Calculated properties

[r²SCAN+rVV10] Zn2NiMn (P4/mmm, tetragonal): magnetic moment = 0.78 μB per atom
[revTPSS] PtSi (P63/mmc): theoretical band gap = 0.00 eV; vs observed: PtSi (phase not stated): band gap 0 eV (metallic, no gap)